formula; symmetry; system; expt.; functional; remark; result
Ba₂SrAg (010); Pnma, No. 62; 16.6 Å film; -; BLYP; -; DOS near EF (about ±0.2 eV) 0.998 states/eV per atom
Pd₄Cu; I4/mmm, No. 139; silver atom occupying a copper lattice site (Ag_Cu), 1 in 5; -; HSE06; -; energy of substitution 0.42 eV
Cd₅ZnO₆ (010); C2/m, No. 12; 4.9 Å film; -; r²SCAN; -; surface energy per unit area 1.46 J/m2
Y2IrNi; Amm2; (010) surface, 5.8 Å film; -; r²SCAN; -; DOS near EF (about ±0.2 eV) 0.881 states/eV per atom
Rb₂LiCrI₆ (10-10); P-3m1, No. 164; 20.5 Å film; -; GGA-PBEsol; -; valence band maximum below the vacuum level 5.14 eV
germanium; P-3m1, No. 164; vanadium substitutional, 1 in 36; -; HSE06; doubtful: it includes the strain energy of another functional's geometry; energy of substitution 1.64 eV
ScSeS; C2/m, No. 12; neutral scandium-on-selenium antisite (Sc_Se), 36-atom cell, from the pure elements; -; r²SCAN; -; defect formation enthalpy ΔHf -1.33 eV
Ru₅Rh; -; slab cut parallel to the (100) plane, about 12 Å thick ({10-11} on the underlying hexagonal axes), with Ni for the outermost Ru; -; HSE06; -; DOS near EF (about ±0.2 eV) 0.847 states/eV per atom
Au4Ag3Cd2; C2/m; -; -; optB88-vdW; doubtful: it includes the strain energy of another functional's geometry; formation energy -0.12 eV atom⁻¹
Pd3Au2Al; Cmmm; -; -; r²SCAN; -; DOS near EF (about ±0.4 eV) 0.276 states/eV per atom
Sc₇CoCl₁₂; R-3, No. 148; neutral chlorine self-interstitial (Clᵢ), 40-atom cell, from the pure elements; -; r²SCAN; -; defect formation enthalpy ΔHf -1.15 eV
TaPt₂; I4/mmm, No. 139; -; -; HSE06; -; DOS near EF (about ±0.4 eV) 0.296 states/eV per atom
Ca2PtP; -; (010) film, about 9 Å thick (on the ordered crystal's own axes), with Sr for the outermost Ca; -; r²SCAN; -; E_vac − EF 2.68 eV
CaAuAl; P4/nmm, No. 129; -; -; PET-OMAD-S (machine-learned potential); -; "C44 33.62 GPa; Poisson's ratio (Voigt–Reuss–Hill average) 0.314; vL (polycrystal) 3.821 km s⁻¹; vt (polycrystal) 1.990 km s⁻¹; θD^el 237.6 K"
LaRhSi2; P21/m; (010) surface, 8.2 Å film; bulk LaRhSi2 (oC16 (CeNiSi2 type), Cmcm): band gap = 0 eV (a metal, no gap); HSEsol+SOC; -; calculated energy band gap 0.00 eV
Sn₃Pt₂S₁₀; C2/m, No. 12; -; -; r2SCAN+rVV10; -; calculated energy band gap 1.56 eV